DFT results

K₃NaFe₂O₈ (P-3m1, trigonal), point defect Ru_Fe, 1 in every 6 substituted
functional: HSE06
theoretical E_gap (HOMO-LUMO): 2.062 eV
total spin magnetic moment of the cell: 12 Bohr magnetons
largest single-site spin moment (m_max): 1.484 Bohr magnetons

Cd₂HgZn₃S₆ (Pm, monoclinic), point defect Hgᵢ×, 24-atom supercell
functional: BEEF-vdW
theoretical E_gap (HOMO-LUMO): 0.557 eV

LiZn₂GaO₄ (I-42m, tetragonal), point defect V_Zn×, 32-atom supercell
functional: GW (G0W0@r2SCAN)
theoretical E_gap (HOMO-LUMO): 1.729 eV

In₄Ga₃As₄Sb₃ (Cm, monoclinic), point defect V_In× (next to 3 As and 1 Sb), 42-atom supercell
functional: HSE06
theoretical E_gap (HOMO-LUMO): 0.000 eV